elemental silicon (space group Fd3̄m, No. 227), recoil event initiated on the silicon sublattice, E_PKA = 17.2 eV, one run, T = 0 K, 144 atoms, CN = 4 (Si), initial velocity along [1 -0.62 0.12], 43° off the PKA→bonded neighbor vector, impact parameter b = 1.0 Å to Si 3.7 Å ahead; DFT-r2SCAN (remark: not checked against measurements); max. PE over trajectory frames (perfect lattice taken as zero) 14.95 eV